Computed values

Rb<sub>2</sub>LiPF<sub>6</sub> (Fm-3m)
functional: rVV10
average volume per atom: 14 Å³/atom

Zr<sub>2</sub>CuAs<sub>2</sub> (P6<sub>3</sub>/mmc)
functional: GGA-PBEsol
E<sub>form</sub>: -0.9 eV/atom